Calculated properties

Within PBE0-D3(BJ)//ωB97X-D3(BJ), gaseous ZrCl(OMe)3 (name: chlorotrimethoxozirconium) (remark: not checked against measurements; the ion is at best metastable; a dipole-bound anion wouldn't show in this basis) is found to have an electron affinity E(optimized neutral) − E(optimized anion) of -0.02 eV.
gaseous ZrCl2I (name: dichloroiodozirconium) was studied in B2GP-PLYP-D3(BJ)//ωB97X-D3(BJ) (remark: not checked against measurements; a ground state's spin is unsure), where its electron affinity E(optimized neutral) − E(optimized anion) equals 1.46 eV.
Within ωB97M-V//ωB97X-D3(BJ), gaseous Fe(CO)2(NH3) (name: amminedicarbonyliron) (remark: not checked against measurements; spin-contaminated; a ground state's spin is unsure) is found to have an electron affinity E(optimized neutral) − E(optimized anion) of 0.18 eV.
gaseous ZnMe(NEtMe) (name: (ethylmethylamido)(methyl)zinc) was studied in CCSD(T)//ωB97X-D3(BJ) (remark: not checked against measurements; the ion is at best metastable), where its electron affinity E(optimized neutral) − E(optimized anion) equals -0.38 eV and its vertical detachment energy of the anion equals 0.63 eV.
Within ωB97M-V//ωB97X-D3(BJ), gaseous B(tBu)Cl (name: (tert-butyl)chloroboron) (remark: not checked against measurements) is found to have an electron affinity E(optimized neutral) − E(optimized anion) of 0.78 eV.
gaseous YFCl (name: chlorofluoroyttrium) was studied in ωB97M-V//ωB97X-D3(BJ) (remark: not checked against measurements), where its electron affinity E(optimized neutral) − E(optimized anion) equals 1.34 eV.
gaseous Al(MeCp)Me2 (name: dimethyl(methylcyclopentadienyl)aluminium) was studied in ωB97M-V//ωB97X-D3(BJ) (remark: not checked against measurements; the ion is at best metastable), where its electron affinity (adiabatic, anion rearranged) equals -0.19 eV and its anion vertical detachment energy (after anion rearrangement) equals 0.94 eV.
Within r²SCAN-D4//ωB97X-D3(BJ), gaseous CHF2CHF2 (name: 1,1,2,2-tetrafluoroethane) (remark: not checked against measurements; the ion is at best metastable) is found to have an adiabatic EA (anion relaxes to weakly associated fragments) of -0.33 eV and a VDE (anion optimizes to a loose complex of fragments) of 3.94 eV.
gaseous CF3O (name: trifluoromethoxy radical) was studied in r²SCAN-D4//ωB97X-D3(BJ) (remark: this method's mean absolute error is over its lab check's limit), where its electron affinity E(optimized neutral) − E(optimized anion) equals 4.36 eV.
gaseous ZnH(OMe) (name: hydrido(methoxo)zinc) was studied in PBE0-D3(BJ)//ωB97X-D3(BJ) (remark: not checked against measurements; the ion is at best metastable), where its electron affinity E(optimized neutral) − E(optimized anion) equals -0.01 eV and its vertical detachment energy of the anion equals 0.84 eV.
Within r²SCAN-D4//ωB97X-D3(BJ), gaseous COS (name: carbonyl sulfide) (remark: not checked against measurements; the ion is at best metastable) is found to have an electron affinity E(optimized neutral) − E(optimized anion) of 0.05 eV and a vertical detachment energy of the anion of 1.48 eV.
gaseous SiClBr3 (name: tribromochlorosilane) was studied in B2GP-PLYP-D3(BJ)//ωB97X-D3(BJ) (remark: not checked against measurements), where its electron affinity E(optimized neutral) − E(optimized anion) equals 1.10 eV and its vertical detachment energy of the anion equals 2.82 eV.
gaseous dmp (name: 3-dimethylaminopropyl radical) was studied in B2GP-PLYP-D3(BJ)//ωB97X-D3(BJ), where its electron affinity E(optimized neutral) − E(optimized anion) equals -0.06 eV.
gaseous iPr-amd (name: the neutral radical of the N,N'-diisopropylacetamidinato ligand) was studied in B2GP-PLYP-D3(BJ)//ωB97X-D3(BJ), where its electron affinity E(optimized neutral) − E(optimized anion) equals 1.99 eV.
Within ωB97M-V//ωB97X-D3(BJ), gaseous TaCl4(CO) (name: carbonyltetrachlorotantalum) (remark: not checked against measurements) is found to have an electron affinity E(optimized neutral) − E(optimized anion) of 2.74 eV.
gaseous (CH3)2CHNHNNC(CH3)2 was studied in ωB97M-V//ωB97X-D3(BJ) (remark: not checked against measurements), where its electron affinity E(optimized neutral) − E(optimized anion) equals 0.53 eV.